orthorhombic ordered In0.75Al0.25P0.5Sb0.5 (Amm2), keeping the Ga3AlP2Sb2 lattice / PBE / mean distance to the nearest neighbour 2.457 Å / mean distance from the In site to its 4 nearest neighbours 2.577 Å
orthorhombic ordered NiGe0.5Si0.5 (Pmn21), under biaxial strain of +2% in the (010) plane, other dimensions fixed / PBE / mean distance to the nearest neighbour 2.340 Å / shortest distance from Ge to its first shell of neighbours 2.381 Å / longest distance from Ge to its first shell of neighbours 2.829 Å
orthorhombic Hf3CoRu2B3 (hafnium cobalt ruthenium boride) (Amm2), under biaxial strain of +2% in the (100) plane, other dimensions fixed / PBEsol / mean distance to the nearest neighbour 2.368 Å / shortest distance from Hf to its first shell of neighbours 2.512 Å / longest distance from Hf to its first shell of neighbours 2.829 Å
rhombohedral RuFe3C4 (ruthenium iron carbide) (R3), +1.12% [11-20]/[1-100] shear strain / PBEsol / mean distance to the nearest neighbour 1.890 Å / shortest distance from C to its first shell of neighbours 1.875 Å / longest distance from C to its first shell of neighbours 2.021 Å
monoclinic SbVF8 (C2/m), keeping the SbTaF8 lattice / PBE+D3(BJ) / mean distance to the nearest neighbour 1.913 Å / mean distance from the V site to its 6 nearest neighbours 1.902 Å
wurtzite indium antimonide, under biaxial strain of +3.6% in the (11-20) plane, other dimensions fixed / PBE / mean distance to the nearest neighbour 2.914 Å / shortest distance from Sb to its first shell of neighbours 2.914 Å / longest distance from Sb to its first shell of neighbours 2.958 Å
orthorhombic Mo3NbC3Si (Immm), keeping the Ta3NbC3Si lattice / r2SCAN / mean distance to the nearest neighbour 2.248 Å / mean distance from the Mo site to its 6 nearest neighbours 2.328 Å
orthorhombic Th-Pd compound ThPd (Pnma), under biaxial strain of +1.5% in the (001) plane, other dimensions fixed / r2SCAN / mean distance to the nearest neighbour 3.011 Å / shortest distance from Th to its first shell of neighbours 3.035 Å / longest distance from Th to its first shell of neighbours 3.192 Å
rhombohedral Ag2BiPO6 (R3), ε = +2.4% along [0001], all other strain components zero / LDA / mean distance to the nearest neighbour 1.873 Å / shortest distance from Ag to its first shell of neighbours 2.226 Å / longest distance from Ag to its first shell of neighbours 2.439 Å
monoclinic zinc pyrophosphate (C2/m), keeping the Zn2V2O7 lattice / PBE / mean distance to the nearest neighbour 1.649 Å / mean distance from the P site to its 4 nearest neighbours 1.569 Å
tetragonal Ca2TiMoO6 (calcium titanium molybdenum oxide) (I4/m), keeping the Sr2TiMoO6 lattice / PBE / mean distance to the nearest neighbour 2.111 Å / mean distance from the Ca site to its 12 nearest neighbours 2.818 Å
zinc-blende mercury sulfide / r2SCAN / mean distance to the nearest neighbour 2.567 Å / lattice constant a 5.929 Å / mean distance from the S site to its 4 nearest neighbours 2.567 Å [lab value: a = 5.85 Å (zincblende, 300 K)]
tetragonal Ba2ZrSnO6 (barium zirconium tin oxide) (I4/mmm), keeping the Pb2ZrSnO6 lattice / PBEsol / mean distance to the nearest neighbour 2.227 Å / mean distance from the Ba site to its 4 nearest neighbours 2.909 Å
orthorhombic ordered Ta5Ge1.5Si1.5 (Fmm2), ε = +2% along [100], all other strain components zero / r2SCAN / mean distance to the nearest neighbour 2.613 Å / shortest distance from Ta to its first shell of neighbours 2.571 Å / longest distance from Ta to its first shell of neighbours 3.210 Å
Hf2Ti2NbN5 (R3m), +1% biaxial strain in the (0001) plane, other dimensions held / PBE / mean distance to the nearest neighbour 2.205 Å / shortest distance from Hf to its first shell of neighbours 2.218 Å / longest distance from Hf to its first shell of neighbours 2.269 Å
rhombohedral ordered Sc0.5Ga0.5N (R3m), keeping the ScInN2 lattice / PBE / mean distance to the nearest neighbour 2.107 Å / mean distance from the Ga site to its 4 nearest neighbours 2.129 Å